First-principles data

RaSrSTe (space group R3m); HSE06; electron effective mass m* 0.41 m_e
AlCuV2 (space group P4/mmm, No. 123); AM05; V/N 12.8 Å³/atom
germanium dioxide (space group Pnma, No. 62); PBEsol; lowest optical phonon frequency at Γ (imaginary shown as negative) 55.73 1/cm
Bi3SbS4Br4 (space group P1, No. 1), +2.4% biaxial (100) strain at constant perpendicular cell length; r2SCAN+D3(BJ); theoretical smallest direct gap 2.068 eV
Na2CuAs (space group Cmcm); SevenNet-l3i5 (machine-learned potential); V/N 21.3 Å³/atom
In4CdP4Se (space group R3m, No. 160), at the lattice parameters of CdGa4P4Se; M06-2X; theoretical Eg 4.15 eV
Cu2Ti2Si2AsP (space group P4mm, No. 99); LAK; formation enthalpy -0.47 eV/atom
BaMn2Bi2 (space group I4/mmm); HSE06; V/N 30.7 Å³/atom